Calculated properties

We ran r2SCAN on HSE06 geometries on C on B's site next to a vacancy of N in BN (space group F-43m) (charge +1, spin 1/2, about C3v symmetry) and found that its combined contribution of all boron atoms to the net spin magnetisation is 0.32 electrons, its combined contribution of all carbon atoms to the net spin magnetisation is 0.56 electrons and its combined contribution of all nitrogen atoms to the net spin magnetisation is 0.12 electrons. When B on C's site next to Si on C's site in 4H-SiC (space group P63mc) (4H polytype, charge 0, spin 1/2, on the quasi-cubic site of C and the quasi-cubic site of C, about C1 symmetry) is calculated with HSE06, the combined contribution of all boron atoms to the net spin magnetisation is 0.23 electrons, the combined contribution of all carbon atoms to the net spin magnetisation is 0.27 electrons and the combined contribution of all silicon atoms to the net spin magnetisation is 0.50 electrons.